DFT results

formula	space group	case	method	remark	surface energy per unit area [J m⁻²]
low cordierite Mg2Al4Si5O18	-	(011) surface	r²SCAN	perhaps lowered by a distortion	1.51
HfSe2S	P21/m	(001) surface	r²SCAN	-	0.05
La3Au3Bi4	I-43d, No. 220	(111) surface	r²SCAN	-	0.87
Ti2Ge3	Cmce, No. 64	(010) surface	r²SCAN	-	1.40